First-principles data

* AlCTi₂ [P6₃/mmc], H interstitial (Hᵢ), another low-energy site, H coordinated by 3 Ti, 3 Al and 1 C, 2.07 Å from the nearest ideal Ti lattice site: r2SCAN (remark: rough, from a coarse k-mesh) relaxation volume -1.7 Å³